Calculated properties

SevenNet-0 (machine-learned potential) run on Ga₄C₃ (R-3m, No. 166), on the lattice of Al4C3 finished: elastic constant C44 = 46.18 GPa, Poisson's ratio (Hill average) = 0.342, longitudinal speed of sound in a polycrystal = 6.204 km/s, transverse speed of sound in a polycrystal = 3.038 km/s, elastic Debye temperature = 447.8 K
optB88-vdW run on MnPt₃Se₈ (C2/m, No. 12) (remark: doubtful: it includes the strain energy of another functional's geometry) finished: formation energy = -0.33 eV per atom
optB88-vdW run on Ta2WGe2 (P4/mbm) finished: density of states within about 0.2 eV of the Fermi level = 0.565 states/eV per atom
PET-OMat-S (machine-learned potential) run on NbRh₄Al (F-43m, No. 216) finished: formation energy = -0.23 eV per atom